Simulation summary

r2SCAN meta-GGA run on Zr2SrBaO6 (P4/mmm, No. 123), +2.4% uniaxial strain along [001] finished: energy relative to the unstrained cell = 6.963 meV/atom, uniaxial stress, positive in tension = 6.372 GPa